First-principles data

Q: What does DFT-PBE give for rhombohedral barium titanate ((0001) in-plane biaxial strain of -3%)?
A: The out-of-plane strain normal to (0001) is 0.931 %.

Task: estimate the DFT-PBEsol result for β-sodium disulfide (P63/mmc, no. 194) ((0001) in-plane biaxial strain of +0.5%).
Answer: out-of-plane strain normal to (0001) -0.225 %

Task: estimate the PBE+D3(BJ) result for ordered AlSe0.5S0.5 (P-6m2, no. 187) ((0001) in-plane biaxial strain of +2.4%).
Answer: out-of-plane strain normal to (0001) -1.306 %

Q: What does PBE+D3(BJ) give for MoSSe (P63mc, no. 186) ((0001) in-plane biaxial strain of +2.4%)?
A: The out-of-plane strain normal to (0001) is -0.861 %.

Task: estimate the DFT-PBE result for GaAlN2 (P3m1) (+1.2% biaxial strain in the (0001) plane).
Answer: out-of-plane strain normal to (0001) -0.476 %

Task: estimate the PBE+D3(BJ) result for TaMoS2Te2 (P3m1) (+1.6% biaxial strain in the (0001) plane).
Answer: out-of-plane strain normal to (0001) -0.499 %

Q: What does DFT-PBEsol give for 6H-zinc sulfide (P63mc, no. 186) ((0001) in-plane biaxial strain of +0.8%)?
A: The out-of-plane strain normal to (0001) is -0.519 %.

Q: What does DFT-PBEsol give for Ti5Ge3 (P63/mcm) (-1% biaxial strain in the (0001) plane)?
A: The out-of-plane strain normal to (0001) is 0.424 %.

Task: estimate the DFT-r2SCAN result for ordered Mg0.5Zn0.5O (R3m, no. 160) ((0001) in-plane biaxial strain of -1.2%).
Answer: out-of-plane strain normal to (0001) 0.875 %

Q: What does DFT-PBEsol give for Sr2BN2Br (R-3m, no. 166) ((0001) in-plane biaxial strain of -1%)?
A: The out-of-plane strain normal to (0001) is 0.839 %.

Task: estimate the DFT (LDA) result for wurtzite aluminum arsenide (P63mc, no. 186) ((0001) in-plane biaxial strain of -3%).
Answer: out-of-plane strain normal to (0001) 1.576 %

Task: estimate the DFT-PBE result for InSc2N3 (P-3m1, no. 164) ((0001) in-plane biaxial strain of +1.2%).
Answer: out-of-plane strain normal to (0001) -0.586 %

Q: What does DFT-PBE give for ordered In0.625Al0.375N (P3m1, no. 156) ((0001) in-plane biaxial strain of +1.6%)?
A: The out-of-plane strain normal to (0001) is -0.968 %.

Task: estimate the DFT-PBEsol result for hexagonal diamond silicon (P63/mmc, no. 194) ((0001) in-plane biaxial strain of +1.5%).
Answer: out-of-plane strain normal to (0001) -0.515 %

Q: What does DFT-PBE give for NiAs-type molybdenum mononitride ((0001) in-plane biaxial strain of +4.5%)?
A: The out-of-plane strain normal to (0001) is -2.490 %.

Task: estimate the rev-vdW-DF2 result for Ge2SbAsTe5 (P3m1, no. 156) ((0001) in-plane biaxial strain of -0.8%).
Answer: out-of-plane strain normal to (0001) 0.793 %

Q: What does DFT-PBE give for Nb6Zr2C3N5 (P3m1, no. 156) ((0001) in-plane biaxial strain of +1.5%)?
A: The out-of-plane strain normal to (0001) is -1.087 %.

Task: estimate the DFT (LDA) result for wurtzite AlSb (P63mc) (+0.75% biaxial strain in the (0001) plane).
Answer: out-of-plane strain normal to (0001) -0.366 %

Q: What does DFT-PBEsol give for ordered Sn0.5Si0.5C (R3m, no. 160) ((0001) in-plane biaxial strain of +0.8%)?
A: The out-of-plane strain normal to (0001) is -0.258 %.

Task: estimate the DFT-PBE result for ordered Si0.5Ge0.3Sn0.2 (R3m, no. 160) ((0001) in-plane biaxial strain of +0.75%).
Answer: out-of-plane strain normal to (0001) -0.284 %

Task: estimate the DFT-PBEsol result for In5Sn (R32) (+1% biaxial strain in the (0001) plane).
Answer: out-of-plane strain normal to (0001) -1.253 %

Q: What does DFT-PBE give for ordered Hf0.2Zr0.8N (R-3m, no. 166) ((0001) in-plane biaxial strain of +1%)?
A: The out-of-plane strain normal to (0001) is -0.863 %.

Q: What does PBE+D3(BJ) give for ReMo2ZrS8 (P3m1, no. 156) ((0001) in-plane biaxial strain of +2.4%)?
A: The out-of-plane strain normal to (0001) is -0.640 %.

Q: What does DFT-PBE give for Ru6Rh7Co (P3m1) (+1% biaxial strain in the (0001) plane)?
A: The out-of-plane strain normal to (0001) is -0.623 %.